Computed values

compound & system & theory & remark & Ga 1s binding energy shift in the initial-state approximation, relative to the Ga mean in the pristine film [eV] & Ga 1s BE shift (initial state only, same atom, defective minus pristine) [eV] \\
\hline
a-InGaZnO4 at a low density of 4.75 g/cm³ & Ga atom (bonded to 4 O; 3.61 Å from the defect) at interstitial H (charge -1; as H on metal; nearest metals Ga at 1.5 Å, Ga at 3.6 Å, Ga at 3.6 Å and Zn at 3.9 Å) & r2SCAN & not checked against measurements; a learned potential made the glass; usually not the lowest form at this charge; without the cell's charged background, about 0.2 eV higher per unit of positive charge; with the core hole its sign may differ & -0.61 & -0.07 \\
amorphous phase of In-Ga-Zn-O with 2:1:2 cation stoichiometry & Ga atom (with a share of the trapped electrons; neighbours O at 1.90, 1.94 and 1.97 Å; nearest metal In at 2.75 Å; 1.58 Å from the defect) at an O vacancy (charge 0; the missing O was bonded to 3 In and 1 Ga; nearest metals Ga at 1.6 Å, In at 1.9 Å, In at 2.4 Å, In at 2.4 Å and Ga at 3.5 Å) & r2SCAN & not checked against measurements; a learned potential made the glass; with the core hole its sign may differ & 0.36 & 0.11 \\
amorphous In-Ga oxide (In:Ga = 1:5) & Ga atom (bonded to 5 O; to 4 O without the defect; 3.24 Å from the defect) at an O vacancy (charge +2; the missing O was bonded to 3 Ga; nearest metals Ga at 2.0 Å, Ga at 2.2 Å, Ga at 2.3 Å, Ga at 3.2 Å and Ga at 3.9 Å) & r2SCAN & not checked against measurements; a learned potential made the glass; without the cell's charged background, about 0.2 eV higher per unit of positive charge; with the core hole its sign may differ & 0.10 & -0.25 \\
amorphous oxide of Ga and Zn in the atomic ratio 1:1 & Ga atom (bonded to 4 O; 3.88 Å from the defect) at an O vacancy (charge +2; the missing O was bonded to 2 Ga and 1 Zn; nearest metals Zn at 2.7 Å, Ga at 2.7 Å, Ga at 3.1 Å, Zn at 3.7 Å and Ga at 3.8 Å) & r2SCAN & not checked against measurements; a learned potential made the glass; without the cell's charged background, about 0.2 eV higher per unit of positive charge; with the core hole its sign may differ & -0.22 & 0.17 \\
amorphous phase of In-Ga-Zn-O with 1:2:1 cation stoichiometry & Ga atom (bonded to 4 O; 3.38 Å from the defect) at an O vacancy holding two H (charge 0; as two H on metals; the missing O was bonded to 1 In, 2 Ga and 1 Zn; nearest metals Ga at 1.8 Å, Ga at 2.1 Å, In at 2.1 Å, Zn at 2.6 Å and Zn at 3.6 Å) & r2SCAN & not checked against measurements; a learned potential made the glass; with the core hole its sign may differ & -0.10 & 0.06 \\
amorphous phase of In-Ga-Zn-O with 3:2:1 cation stoichiometry & Ga atom (bonded to 5 O; to 4 O without the defect; 2.41 Å from the defect) at interstitial H (charge -1; as a hydroxyl; nearest metals Ga at 2.4 Å, In at 2.8 Å, In at 2.9 Å, In at 3.1 Å and Ga at 3.1 Å) & r2SCAN & not checked against measurements; a learned potential made the glass; metals trap two of the electrons, and in HSE06 such forms are almost never as stable as charge +1; includes a lasting rearrangement of the glass; without the cell's charged background, about 0.2 eV higher per unit of positive charge; with the core hole its sign may differ & 0.14 & -0.03 \\
amorphous oxide of Ga and Zn in the atomic ratio 5:1 & Ga atom (bonded to 4 O; 3.66 Å from the defect) at an O vacancy (charge 0; the missing O was bonded to 3 Ga; nearest metals Ga at 1.6 Å, Ga at 1.6 Å, Ga at 2.3 Å, Ga at 3.3 Å and Ga at 3.7 Å) & r2SCAN & not checked against measurements; a learned potential made the glass; with the core hole its sign may differ & 0.37 & 0.07 \\
amorphous Ga2O3 & Ga atom (bonded to 4 O; 2.87 Å from the defect) at interstitial H (charge -1; as H on metal; nearest metals Ga at 1.6 Å, Ga at 2.4 Å, Ga at 2.6 Å, Ga at 2.9 Å and Ga at 2.9 Å) & r2SCAN & not checked against measurements; a learned potential made the glass; the structure isn't a minimum in HSE06; usually not the lowest form at this charge; without the cell's charged background, about 0.2 eV higher per unit of positive charge; with the core hole its sign may differ & 0.09 & 0.10 \\
amorphous phase of In-Ga-Zn-O with 1:4:1 cation stoichiometry & Ga atom (neighbours O at 1.81, 1.86, 1.87 and 2.00 Å; nearest metal Ga at 2.88 Å; 2.45 Å from the defect) at an O vacancy (charge +2; the missing O was bonded to 1 In and 2 Ga; nearest metals Ga at 2.4 Å, In at 2.5 Å, Ga at 2.9 Å, Ga at 2.9 Å and Ga at 3.3 Å) & r2SCAN & not checked against measurements; a learned potential made the glass; without the cell's charged background, about 0.2 eV higher per unit of positive charge; with the core hole its sign may differ & 0.90 & 0.93 \\
amorphous phase of In-Ga-Zn-O with 1:3:2 cation stoichiometry & Ga atom (with a share of the trapped electrons; neighbours O at 1.91, 1.92 and 1.95 Å; nearest metal Zn at 2.37 Å; 2.94 Å from the defect) at interstitial H (charge -1; as a hydroxyl; nearest metals Ga at 2.3 Å, Zn at 2.5 Å, Ga at 2.8 Å, Zn at 2.8 Å and Ga at 2.9 Å) & r2SCAN & not checked against measurements; a learned potential made the glass; metals trap two of the electrons, and in HSE06 such forms are almost never as stable as charge +1; without the cell's charged background, about 0.2 eV higher per unit of positive charge; with the core hole its sign may differ & -0.36 & -0.49 \\
amorphous phase of In-Ga-Zn-O with 2:1:1 cation stoichiometry & Ga atom (bonded to 4 O; 2.81 Å from the defect) at an O vacancy (charge 0; the missing O was bonded to 1 In and 2 Ga; nearest metals In at 1.5 Å, Ga at 1.7 Å, Ga at 2.8 Å, Zn at 3.2 Å and Zn at 3.3 Å) & r2SCAN & not checked against measurements; a learned potential made the glass; with the core hole its sign may differ & -0.07 & 0.08 \\
amorphous phase of In-Ga-Zn-O with 5:1:3 cation stoichiometry & Ga atom (bonded to 5 O; 4.00 Å from the defect) at interstitial H (charge -1; as H on metal; nearest metals In at 1.8 Å, Zn at 1.9 Å, In at 2.7 Å, Zn at 2.8 Å and Zn at 3.6 Å) & r2SCAN & not checked against measurements; a learned potential made the glass; usually not the lowest form at this charge; without the cell's charged background, about 0.2 eV higher per unit of positive charge; with the core hole its sign may differ & 0.14 & -0.07 \\